compound; space group; case; functional; remark; result
ordered Ge0.2Si0.8C; P3m1, trigonal; -; r²SCAN; -; "lowest Γ-point phonon frequency excluding acoustic modes (imaginary reported as negative) 138.2 cm-1; directionally averaged lattice thermal conductivity κ_L at 300 K 220.3 W/m·K; κ_L (⊥ c, 300 K) 271.5 W/m·K; directionally averaged lattice thermal conductivity at 300 K without isotope scattering 285.1 W/m·K"
Ti2CSi; P63/mmc, hexagonal; +1.5% (0001) biaxial strain; PET-MAD-S 1.6 (machine-learned potential); without LO-TO splitting; ω_max(Γ) 585 cm-1
Na2Li2SnO4; C2/m; +3% uniaxial strain along [100], other dimensions held; r2SCAN+D3(BJ); -; calculated bandgap energy 2.70 eV
La2TiNbGe2; P-4m2; -1% biaxial strain in the (001) plane; AM05; -; calculated bandgap energy 0.00 eV
Mg2NbIn; P4/mmm, tetragonal; -; r²SCAN; -; electron-phonon resistivity at 300 K 12.8 μΩ-cm
AlGe2Sb; I-42d, tetragonal; -; r²SCAN; -; volume 26.4 Å³ per atom
Pt2IrAg; Pmmm; -; optB88-vdW; -; "electronic DOS in a window of about ±0.2 eV centered on the Fermi energy 1.356 states/eV per atom; average band velocity magnitude at E_F 2.520 10⁵ m/s"
ordered Mg0.5Zn0.25Cd0.25Se; Cm, monoclinic; -; HSE06; -; calculated bandgap energy 2.57 eV
Y2GaSi2; P4/mbm, tetragonal; -; PET-OMat-S (machine-learned potential); without LO-TO splitting; ω_max(Γ) 407 cm-1
Cs2NbO3F; I4mm, tetragonal; -; r²SCAN; -; "lowest Γ-point phonon frequency excluding acoustic modes (imaginary reported as negative) -175.2 cm-1; direction-averaged optical dielectric constant 3.758; zero-frequency electronic refractive index (directional average) 1.939; birefringence (n_e − n_o) -0.268"
La6Zn4AlSi; I4/mmm; -; SevenNet-l3i5 (machine-learned potential); without LO-TO splitting; ω_max(Γ) 209 cm-1
InGaP2; R-3m; -; PBEsol; -; volume 22.8 Å³ per atom
Mg6NiPtPd4; I4/mmm, tetragonal; under uniaxial strain of +0.8% in the [001] direction; MACE-MPA-0 (machine-learned potential); doubtful: it relaxed to a cell whose proportions differ from the given one's by over 8%; volume 15.8 Å³ per atom
strontium nitride fluoride; R-3m, rhombohedral; -; PBEsol; -; volume 18.4 Å³ per atom
GaSn2; C2/m, monoclinic; -; r2SCAN+D3(BJ)-ATM; -; "electronic DOS in a window of about ±0.2 eV centered on the Fermi energy 0.461 states/eV per atom; average band velocity magnitude at E_F 12.58 10⁵ m/s"
Zn2SnSiO6; R3; +3.6% biaxial strain in the (11-20) plane; r²SCAN; -; "lattice parameter c 13.73 angstrom; calculated density 6.066 g/cm3; average nearest-neighbor distance 1.874 angstrom; distance from oxygen to the closest atom in its first coordination shell 1.771 angstrom; largest O–ligand distance in the first coordination shell 2.071 angstrom; out-of-plane strain normal to (11-20) -2.710 %"